compound	symmetry	theory	remark	net moment [μB per atom]
Rb2ReI6	No. 225	GGA-PBEsol	not the ground state	0.33